| formula | symmetry | functional | density of states at the Fermi level with spin-orbit coupling [per eV per atom] | atomization energy per atom with SOC [eV/atom] |
|---|---|---|---|---|
| Nb₂V₃W | R3̄m | DFT (r2SCAN) | 0.37 | 5.79 |